[HSEsol] ordered Sc0.5In0.5N [C2/m, No. 12], +0.75% shear strain between [001] and [010]: calculated band gap = 2.54 eV
[HSE06@PBE] MgAl2ZrO6 [Imm2]: calculated smallest direct gap = 5.662 eV
[PBE] Fe2RhCo [Cmcm], +3% biaxial strain in the (001) plane, other dimensions held: mean distance to the nearest neighbour = 2.532 Å, shortest distance from Rh to its first shell of neighbours = 2.593 Å, longest distance from Rh to its first shell of neighbours = 3.020 Å
[PBE0@PBE] SnCdO2 [P21/m], on the lattice of SnZnO2: calculated band gap = 1.30 eV
[PET-OMat-S (machine-learned potential)] Li2Cr3TeO8 [R-3m], +1.5% biaxial strain in the (10-10) plane: volume = 11.6 Å³ per atom
[PBEsol] FeSi-type ruthenium monosilicide, +1% biaxial strain in the (001) plane: energy relative to the unstrained cell = 2.400 meV/atom, mean in-plane stress, positive in tension = 3.084 GPa
[PET-OMAD-S (machine-learned potential)] HfZrTi2N4 [Cmmm], +1.5% biaxial strain in the (001) plane: energy relative to the unstrained cell = 7.260 meV/atom, mean in-plane stress, positive in tension = 7.076 GPa
[PBE+rVV10L] AlBAs2 [P-6m2, No. 187] (remark: doubtful: it relaxed to a cell whose proportions differ from the given one's by over 8%): volume = 22.7 Å³ per atom
[rSCAN] cubic LaAlO3 [Pm-3m], -2.4% biaxial strain in the (111) plane: mean electron effective mass = 0.53 electron masses
[HSE06] Al3B5N8 [Amm2, No. 38], at 6 GPa: calculated smallest direct gap = 4.122 eV
[CHGNet 0.3.0 (machine-learned potential)] MgFBr [P63/mmc], +2.4% uniaxial strain along [1-100]: volume = 23.2 Å³ per atom
[MACE-MPA-0 (machine-learned potential)] InGaAl2O6 [Cm, No. 8], +2.25% shear strain between [001] and [010]: energy relative to the unstrained cell = 0.360 meV/atom, shear stress = 0.453 GPa
[r2SCAN] zinc blende Si0.5Ge0.5: energy relative to the C2/m structure = 3.79 meV/atom
[SCAN] PbFCl [P63/mmc]: hole mass (harmonic mean over directions) = 0.870 m_e
[PBE+D3(BJ)] WReS3Se [P3m1, No. 156]: volume = 17.9 Å³ per atom
[GLLB-SC] zinc blende carborundum, -2.4% uniaxial strain along [001]: mean electron effective mass = 0.31 electron masses [experiment: unstrained SiC (3C, F-43m): electron mass = 0.32 m_e (conductivity)]
[LDA] Se (elemental selenium) [Pm-3m, No. 221], +3.6% biaxial strain in the (001) plane, other dimensions held: density of states within about 0.2 eV of the Fermi level = 0.530 states/eV per atom
[MACE-MPA-0 (machine-learned potential)] Mg2CdO3 [Immm]: formation energy = -2.20 eV per atom
[optB88-vdW] CdI2-type hafnium(IV) selenide, -1.5% biaxial strain in the (0001) plane (remark: without LO-TO splitting): highest zone-center phonon frequency = 219 cm⁻¹
[PBE] ScAlN2 [P4/mmm], +1% biaxial strain in the (110) plane: calculated smallest direct gap = 0.722 eV
[PBEsol] ordered AlAs0.5Sb0.5 [R3m, No. 160]: mean electron effective mass = 0.08 electron masses
[LDA] In2BP2As [Imm2, No. 44]: volume = 20.3 Å³ per atom
[PBE] TiSiC2 [P63mc, No. 186]: lattice constant a = 3.237 Å, lattice constant c = 10.42 Å, density = 3.511 g/cm³, mean distance to the nearest neighbour = 1.925 Å, shortest distance from C to its first shell of neighbours = 1.886 Å, longest distance from C to its first shell of neighbours = 2.120 Å
[PET-MAD-S 1.6+D3(BJ) (machine-learned potential)] Mg6ZnO7 [R-3m], +2.4% biaxial strain in the (0001) plane: volume = 9.6 Å³ per atom